DFT results

Within WC, cubic TiV4W in F-43m is found to have a density of states N(E) averaged over approximately EF ± 0.2 eV of 1.522 states/eV per atom. Within MS2, tetragonal HfAgSi2 in P4/nmm is found to have a density of states N(E) averaged over approximately EF ± 0.2 eV of 0.400 states/eV per atom. tetragonal Fe3Ni2 in P4/mmm was studied in LDA, where its density of states N(E) averaged over approximately EF ± 0.2 eV equals 0.824 states/eV per atom, its spin polarization around the Fermi energy equals -13.35 % and its largest local spin magnetic moment μ_spin equals 2.493 μ_B. In experiments on Fe0.6Ni0.4 (alloy, Fm-3m), the ordered moment is 2.44 μB (polycrystal, for Fe, 298 K, disordered, neutron scattering). cubic Zn4GeSb3 in Pm-3m (fixed Au4GeSb3 cell) was studied in MN12-SX, where its density of states N(E) averaged over approximately EF ± 0.2 eV equals 0.399 states/eV per atom.